Calculated properties

1. trigonal Ta4WVC6 (space group P3m1): PET-OMAD-S (machine-learned potential) (remark: without LO-TO splitting) top zone-centre optical mode 708 1/cm
2. HfSSe (space group P3m1): PBE+D3(BJ) (remark: without LO-TO splitting) top zone-centre optical mode 304 1/cm
3. trigonal Ga2NP (space group P3m1): PBE (remark: without LO-TO splitting) top zone-centre optical mode 541 1/cm
4. rhombohedral ScCdInO4 (space group R3m): PBEsol (remark: without LO-TO splitting) top zone-centre optical mode 575 1/cm
5. trigonal Cu2GaInO4 (space group P-3m1): PBEsol (remark: without LO-TO splitting) top zone-centre optical mode 724 1/cm
6. HfZr2SiO8 (space group I-4): MACE-MPA-0 (machine-learned potential) (remark: without LO-TO splitting) top zone-centre optical mode 773 1/cm
7. tetragonal BaCaTi2O6 (space group P4mm): MACE-MPA-0 (machine-learned potential) (remark: without LO-TO splitting) top zone-centre optical mode 842 1/cm
8. InGa3Se4 (space group P3m1): PET-OMat-S+D3(BJ) (machine-learned potential) (remark: without LO-TO splitting) top zone-centre optical mode 293 1/cm
9. monoclinic MnFeCo2 (space group P2/m): PBEsol (remark: without LO-TO splitting) top zone-centre optical mode 314 1/cm
10. cubic Cs3AlF6 (space group Fm-3m), -1% uniaxial strain along [111]: PBEsol (remark: without LO-TO splitting) top zone-centre optical mode 548 1/cm
11. trigonal Au3Cu5Sb8 (space group P-3m1): SevenNet-0 (machine-learned potential) (remark: without LO-TO splitting) top zone-centre optical mode 195 1/cm
12. cubic BaHF (space group F-43m): PET-OMat-S (machine-learned potential) (remark: without LO-TO splitting) top zone-centre optical mode 702 1/cm